DFT results

r2SCAN run on half-Heusler NiMnSb (F4̄3m) (remark: doubtful: the average over energy may be far from the value at the Fermi level itself, and can even change the other way) finished: degree of spin polarisation around EF = 64.10 %